First-principles data

r²SCAN+rVV10 gives the reaction B-O + HBr → B-Br + H-O of one molecule with one B-O bond in borophosphosilicate glass with three B and two P to 14 Si (modelled as Si28B6P4O75) (at one 1.35 Å bond picked as typical, with the attacked B bonded to 3 O, and the leaving O to 1 B and 1 Si at an angle of 142° to the bond, with the molecule beside it, before it reacts) (remark: the glass is a bond-switching model) a distance between the attacked B and the leaving O of 1.35 Å, an interatomic distance from the attacked B center to the Br of the reacting molecule of 4.28 Å, a separation of the migrating hydrogen from the molecule-derived bromine of 1.44 Å and a leaving O–transferred H separation of 4.18 Å.